{"compound": "cubic trinickel silicide (Ni₃Si)", "space_group": "Pm3̄m, #221", "system": "V impurity, chemical potentials bounded by the elemental phases or spontaneous vacancy formation, competing compounds not considered", "method": "PBEsol on r2SCAN geometries", "remark": "the same calculation in r2SCAN missed its lab check; this route is in doubt", "equilibrium activation energy of diffusion by Ni vacancies, from its most stable site (Ni-rich) [eV]": 4.34, "equilibrium activation energy of diffusion by Ni vacancies, from its most stable site (Si-rich) [eV]": 1.96}